{"formula": "anatase TiO₂", "case": "Co substitutional on Ti, total magnetic moment 4 μB for q = -1 and 3 μB for q = -2", "xc": "DD-r²SCAN", "remark": "such barriers missed their lab check, and real ones can be far lower", "Marcus-theory energy barrier to electron capture, initial charge -1 [eV]": 0.10}
{"formula": "4H-SiC", "sg": "No. 186", "case": "P substitutional on Si complexed with a Si vacancy defect, h and k Si sites, moment 3 μB for q = 0 and 2 μB for q = -1, metastable structure for q = 0", "xc": "HISS", "remark": "the carrier moves to other atoms on the way, and a lower barrier may exist; such barriers missed their lab check, and real ones can be far lower", "Marcus-theory energy barrier to electron capture, initial charge 0 [eV]": 0.98}